Computed values

The reaction N-H* + MoO2Cl2 → N-MoOCl2(OH)* on Si(100)-(2×1) with one Si–NH2 and one Si–H per dimer and all Si–NH2 sites along the same edge of the row (cell footprint 1.18 nm²) was studied in rev-vdW-DF2//r2SCAN+rVV10 (remark: not checked against measurements; other bonds change too), where its ΔEr for forming the adsorbed products from the non-interacting reactants equals -1.33 eV.
The reaction [C2H3O2]* + Ru(tmm)(CO)3 → [C2H3O2]Ru(tmm)(CO)2* + CO (Ru(tmm)(CO)3 = tricarbonyl(trimethylenemethane)ruthenium) at a full inhibitor layer of acetic acid (bound by AcOH → C2H3O2* + ½ H2; 7.2 per nm²), less one molecule per cell, on bare (111) face of platinum (cell footprint 1.67 nm²) was studied in optB88-vdW//r2SCAN+rVV10 (remark: not checked against measurements), where its ΔEr for forming the adsorbed products from the non-interacting reactants equals -0.93 eV and its reaction energy between isolated reactants and isolated products equals 0.85 eV.
Within r2SCAN+rVV10, the reaction [C6H6N]* + HfCl4 → Cl* + [C6H6N]HfCl3 at a full inhibitor layer of aniline (bound by aniline + OH* → C6H6N* + H2O; 4.6 per nm²), less one molecule per cell, on monoclinic HfO2(-111) hydroxylated to 2.3 OH/nm² at terminal sites and 2.3 OH/nm² at bridging sites (cell footprint 1.31 nm²) (remark: not checked against measurements; from a constrained structure, not a true saddle; the top may be a constrained point on the way into the layer) is found to have a ΔE‡ relative to the separated reactants of -0.25 eV and an activation energy from the adsorbed state of 0.43 eV.
The reaction MoO2Br* + H2 → MoHO2* + HBr on disordered RuO2 layer on Ru(0001), with 3.8 OH per nm² (a model of ruthenium's native oxide), carrying the product of O-H* + MoO2Br2 → O-MoO2Br* + HBr (A = 1.57 nm², P = 10 Pa) was studied in transition-state theory on optB88-vdW//r2SCAN+rVV10 (remark: not checked against measurements; its electronic state is in doubt; one patch of a glass that a learned potential made), where its activation energy for reaction out of the adsorbed state from the Arrhenius equation at 250 °C equals 1.38 eV, its log10 k_fwd (k_fwd in s⁻¹, adsorbed reactant) at 250 °C equals -3.3, its common logarithm of the rate coefficient for the reverse process (per second) at 250 °C equals 9.6, its Arrhenius desorption energy E_des of the gaseous product, T = 250 °C equals 0.29 eV, its 250 °C desorption rate constant of the gaseous product, as log10(k/s⁻¹) equals 12.3 and its base-10 logarithm of the reactive sticking coefficient, 250 °C equals -15.8.
Within rev-vdW-DF2//r2SCAN+rVV10, the reaction MoO2Cl2 → MoO2Cl2* (between the inhibitors) at a full inhibitor layer of butanethiol (bound by BuSH → C4H9S* + ½ H2; 6.1 per nm²), less one molecule per cell, on bare (110) face of tungsten (cell footprint 1.48 nm²) (remark: not checked against measurements; the inhibitors move aside, over an unknown barrier; the reference layer relaxed to a lower form; the top may be a constrained point on the way into the layer) is found to have a ΔE‡ relative to the separated reactants of -0.52 eV.
The reaction MoO2Cl* + H2 → MoHO2* + HCl on wurtzite CoO(0001) with 5.7 bridging OH per nm² (a model of cobalt's native oxide), carrying the product of MoO2Cl2 → MoO2Cl* + Cl* (cell footprint 1.40 nm²) was studied in r2SCAN+rVV10 (remark: not checked against measurements), where its activation energy from the adsorbed state equals 1.34 eV, its ΔE‡ relative to the separated reactants equals 1.20 eV, its ΔEr for forming the adsorbed products from the non-interacting reactants equals 1.09 eV, its reaction energy between isolated reactants and isolated products equals 1.33 eV and its E_des of the gaseous product equals 0.23 eV.
Within transition-state theory on r2SCAN+rVV10, TaCl5 adsorbed on a full inhibitor layer of butanethiol (bound by BuSH → C4H9S* + ½ H2; 5.7 per nm²) on bare (0001) face of ruthenium (cell footprint 1.57 nm²) (remark: not checked against measurements; with estimated vibrations) is found to have an Arrhenius activation energy for molecular desorption (400 °C) of 0.52 eV, a log10[k_des,mol (s⁻¹)] at 250 °C of 11.6 and a log10[k_des,mol (s⁻¹)] at 400 °C of 12.8.
The reaction C8H18O3P* + H* → C8H18 + HO3P* at a full inhibitor layer of octylphosphonic acid (bound by OctPO3H2 + NH2* → PC8H18O3* + NH3; 4.3 per nm²) on amorphous Si3N4, surface groups: 4.3 NH2/nm² + 4.3 NH/nm² (cell footprint 1.16 nm²) was studied in transition-state theory on rev-vdW-DF2//r2SCAN+rVV10 (remark: r2SCAN+rVV10 missed its lab check on layers' densities and losses; its edge-sharing tetrahedra may be unusually reactive; one patch of a glass that a learned potential made; other bonds change too; the slab has a lower form), where its log₁₀ of the net reaction rate per surface site (s⁻¹) at 150 °C, side reactions ignored equals -17.9, its log₁₀ of the net reaction rate per surface site (s⁻¹) at 250 °C, side reactions ignored equals -11.9, its log₁₀ of the net reaction rate per surface site (s⁻¹) at 350 °C, side reactions ignored equals -7.8 and its log₁₀ of the net reaction rate per surface site (s⁻¹) at 450 °C, side reactions ignored equals -4.8.
Within transition-state theory on rev-vdW-DF2//r2SCAN+rVV10, the reaction O-H* + Ru(EtCp)2 → O-Ru(EtCp)* + EtCpH (Ru(EtCp)2 = bis(ethylcyclopentadienyl)ruthenium) at a full inhibitor layer of (dimethylamino)dimethyl(3,3,3-trifluoropropyl)silane (bound by SiMe2(C2H4CF3)(NMe2) + H* → SiC5H10F3* + C2H7N; 2.1 per nm²) on a-SiO2 (4.1 OH/nm²) (A = 1.45 nm², P = 10 Pa) (remark: not checked against measurements; an unconfirmed saddle; one patch of a glass that a learned potential made; the slab has a lower form; with estimated vibrations) is found to have an activation energy for reaction out of the adsorbed state from the Arrhenius equation at 250 °C of 2.86 eV, a log10 k_fwd (k_fwd in s⁻¹, adsorbed reactant) at 250 °C of -16.5, a common logarithm of the rate coefficient for the reverse process (per second) at 250 °C of 6.3 and a base-10 logarithm of the reactive sticking coefficient, 250 °C of -29.3.
Within transition-state theory on rev-vdW-DF2//r2SCAN+rVV10, the reaction [C4H9S]* + Hf(NMe2)4 → NMe2* + [C4H9S]Hf(NMe2)3 (Hf(NMe2)4 = tetrakis(dimethylamido)hafnium) at a full inhibitor layer of butanethiol (bound by BuSH + OH* → C4H9S* + H2O; 5.8 per nm²), less one molecule per cell, on hexagonal La2O3(0001) surface with a hydroxyl density of 10.0 OH/nm² (A = 1.20 nm², P = 10 Pa) (remark: not checked against measurements; from a constrained structure, not a true saddle; other bonds change too; the final products' energy is unknown; the slab has a lower form; the surface has many forms, and lower ones may exist; with estimated vibrations) is found to have a log₁₀ of the net reaction rate per surface site (s⁻¹) at 150 °C, side reactions ignored of -55.0, a log₁₀ of the net reaction rate per surface site (s⁻¹) at 250 °C, side reactions ignored of -46.0 and a log₁₀ of the net reaction rate per surface site (s⁻¹) at 350 °C, side reactions ignored of -39.9.
Within transition-state theory on r2SCAN+rVV10, the reaction C4H9S* → C4H8S + H* at a full inhibitor layer of diethyl sulfide (bound by Et2S → C4H9S* + ½ H2; 2.7 per nm²) on bare (111) face of copper (cell footprint 1.48 nm²) (remark: this method missed its lab check on layers' densities and losses) is found to have an Arrhenius activation energy for the forward reaction (250 °C) of 1.04 eV, a log10(A/s⁻¹) for the forward reaction at 250 °C of 13.3, a log10 k_fwd (k_fwd in s⁻¹) at 250 °C of 3.3, a common logarithm of the rate coefficient for the reverse process (per second) at 250 °C of 6.6, an Arrhenius desorption energy E_des of the gaseous product, T = 250 °C of 0.82 eV and a base-10 logarithm of the Arrhenius A factor for release of the gaseous product from the surface, in s⁻¹, at 250 °C of 17.0.
The reaction O-H* + MoO2Cl2 → O-MoO2Cl* + HCl on Si0.5Ge0.5(100) with OH on each dimer's Si and H on its Ge, on alternate sides of the row (A = 1.22 nm², P = 10 Pa) was studied in transition-state theory on optB88-vdW//r2SCAN+rVV10 (remark: r2SCAN+rVV10 missed its lab check on sticking probabilities; a lower, reacted state exists; one random arrangement of the alloy), where its log₁₀ of the net reaction rate per surface site (s⁻¹) at 150 °C, side reactions ignored equals 3.2, its log₁₀ of the net reaction rate per surface site (s⁻¹) at 250 °C, side reactions ignored equals 2.4, its log₁₀ of the net reaction rate per surface site (s⁻¹) at 350 °C, side reactions ignored equals 1.9 and its log₁₀ of the net reaction rate per surface site (s⁻¹) at 450 °C, side reactions ignored equals 1.5.
Within optB88-vdW//r2SCAN+rVV10, bis(ethylcyclopentadienyl)ruthenium adsorbed on a full inhibitor layer of pentanenitrile (bound by BuCN → C5H8N* + ½ H2; 2.8 per nm²), less one molecule per cell, on clean (100) surface of TiN (cell footprint 1.78 nm²) (remark: not checked against measurements; its electronic state is in doubt) is found to have an energy of molecular adsorption, with negative values meaning bound of -1.61 eV.
The reaction O-H* + Ru(EtCp)2 → O-Ru(EtCp)* + EtCpH (Ru(EtCp)2 = bis(ethylcyclopentadienyl)ruthenium) at a full inhibitor layer of ethanol (bound by EtOH + OH* → C2H5O* + H2O; 3.4 per nm²) on a-MoO3 surface (4.1 OH nm⁻²) representing the native oxide of molybdenum (cell footprint 1.46 nm²) was studied in optB88-vdW//r2SCAN+rVV10 (remark: not checked against measurements; one patch of a glass that a learned potential made), where its ΔEr for forming the adsorbed products from the non-interacting reactants equals -1.04 eV and its reaction energy between isolated reactants and isolated products equals 0.21 eV.
The reaction Ru(EtCp)* + H2 → RuH(EtCp)* + H* (with that H on an atom that held the fragment) on amorphous Al2O3 surface with an OH density of 7.2 nm⁻² and chemisorbed O-Ru(EtCp)* formed when Ru(EtCp)(NC4H4) reacts at O-H* and releases pyrrole (cell footprint 1.11 nm²) was studied in r2SCAN+rVV10 (remark: one patch of a glass that a learned potential made; the precursor's own reaction is doubtful; the reference surface relaxed to a lower form; the slab has a lower form), where its dTS(H–O) of the bond formed in the reaction equals 1.28 angstrom, its dTS(Ru–H) of the bond formed in the reaction equals 1.73 angstrom, its H-H separation in the transition state, bond broken in the reaction equals 1.02 angstrom, its lower bound on the imaginary frequency of the transition state equals 640 cm^-1 and its ZPE contribution to the energy of the transition state measured from the separated reactants equals 0.09 eV.
Within optB88-vdW//r2SCAN+rVV10, the reaction O-H* + MoCl5 → O-MoCl4* + HCl at a full inhibitor layer of trimethoxy(propyl)silane (bound by Si(nPr)(OMe)3 + H* → SiC5H13O2* + CH4O; 2.0 per nm²), less one molecule per cell, on OH-terminated a-WO3 (4.1 OH/nm²) as a model for tungsten native oxide (cell footprint 1.46 nm²) (remark: not checked against measurements; from a constrained structure, not a true saddle; one patch of a glass that a learned potential made) is found to have a ΔE‡ relative to the separated reactants of -0.18 eV, an activation energy from the adsorbed state of 0.92 eV and an ETS(inhibited) − ETS(uninhibited), each at its best site of 0.20 eV.
Within r2SCAN+rVV10, the reaction [C6H6N]* + Si(OH)(OtBu)3 → OH* + [C6H6N]Si(OtBu)3* (Si(OH)(OtBu)3 = tris(tert-butoxy)(hydroxy)silane) at a full inhibitor layer of aniline (bound by aniline → C6H6N* + ½ H2; 2.6 per nm²) on bare (110) face of molybdenum (cell footprint 1.54 nm²) is found to have a transition-state Bader charge of the reacting Mo atom of 0.29 e, a transition-state Bader charge of the reacting N atom of -1.39 e, a transition-state Bader charge of the reacting Si atom of 3.25 e and a transition-state Bader charge of the reacting O atom of -1.25 e.
Within transition-state theory on rev-vdW-DF2//r2SCAN+rVV10 (no better than guessing on published processes), the initial uptake of bis(acetylacetonato)dicarbonylruthenium with no inhibitor on TiN(111) with a monolayer of O occupying the next N sites and an H:O ratio of 1:3 in that layer, versus amorphous SiO2 with 4.1 OH per nm² (under 10 Pa of precursor) (remark: this method missed its lab check on sticking probabilities; first steps on ideal surfaces, not a film's selectivity; one patch of a glass that a learned potential made; the limits are for a further step that takes 1 s or no time; the slab has a lower form; this approach missed its lab check on selectivity; uptake on SiO2 is rough; uptake on oxidised TiN is rough) is found to have a lower bound on log10 of the oxidized TiN:SiO2 uptake-rate ratio at 150 °C of -4.0 and an upper limit of lg(R_TiN,ox/R_SiO2) at T = 150 °C of 1.9.